First-principles data

## CrPd4, slab cut parallel to the (001) plane, about 8 Å thick, with Ta for the outermost Cr
DFT-PBEsol results
mean distance to the nearest neighbour: 2.616 Å
height between the outermost atoms: 5.978 Å
distance from a replaced site to the nearest atom of the rest of the film: 2.584 Å

## SnSi2Ge3 in Cmc21, (010) surface, 10.5 Å film, hydrogen-capped
DFT-r2SCAN results
ionization energy: 3.96 eV

## monoclinic Cd3ZnS3Te in Pm, monoclinic
DFT-r2SCAN results
shear modulus (Hill average): 18.77 GPa
Young's modulus (Hill average): 50.85 GPa
Poisson's ratio (Hill average): 0.354
longitudinal speed of sound in a polycrystal: 4.074 km/s
transverse speed of sound in a polycrystal: 1.936 km/s
elastic Debye temperature: 219.0 K

## orthorhombic ScFe2CP in Cmcm, orthorhombic, substitutional manganese impurity at the scandium site, 1 in 6
DFT-r2SCAN results
remark: doubtful
largest spin moment on one atom: 3.883 μB

## orthorhombic La5SnGe2 in Fmmm, orthorhombic, neutral germanium vacancy, 32-atom cell, from the pure elements
MACE-MPA-0 (machine-learned potential) results
formation energy: 2.34 eV

## Cd3Zn2Se3TeS in Cm
DFT-PBEsol results
formation energy: -0.55 eV per atom

## α-YC2
DFT-PBEsol results
density of states within about 0.2 eV of the Fermi level: 0.248 states/eV per atom
mean Fermi velocity: 9.517 10⁵ m/s

## tetragonal LaNiSiN in P4/nmm, tetragonal
HSEsol results
density of states within about 0.4 eV of the Fermi level: 0.334 states/eV per atom

## monoclinic Ti4CoAl3 in Cm, monoclinic
BEEF-vdW results
density of states within about 0.4 eV of the Fermi level: 0.989 states/eV per atom

## monoclinic Ba2GeTe5 in Cm, monoclinic, neutral tellurium vacancy (site 3 of 4), 32-atom cell
HSE12s results
density of states within about 0.4 eV of the Fermi level: 0.079 states/eV per atom

## orthorhombic Sc3Hf2ZrRu3Ir3 in Imm2, orthorhombic
DFT-PBEsol results
bulk modulus: 197 GPa

## HfTaS3Se in Pm, sheet, 1 layer
r²SCAN+D3(BJ) results
formation energy: -1.37 eV per atom

## tetragonal Ti3Ag in P4/nmm, tetragonal, (100) surface, 8.6 Å film
HSE03 results
calculated band gap: 0.00 eV

## hexagonal Mg3PtGa3Ge2 in P-62m, hexagonal, (10-10) surface, 5.8 Å film
DFT-r2SCAN results
density of states within about 0.2 eV of the Fermi level: 0.319 states/eV per atom

## ramsdellite TiO2 in Pnma, P substituting for O (site 1 of 2), 1 in 16
DFT (LDA) results
remark: doubtful: the moment doesn't fit the electron count, so bands are partly filled on this k-mesh
net spin moment of the cell: 0.875 μB
largest spin moment on one atom: 0.637 μB

## SrMgAu2Ga2 in P-3m1, (10-10) surface, 15.4 Å film
DFT-r2SCAN results
work function: 4.34 eV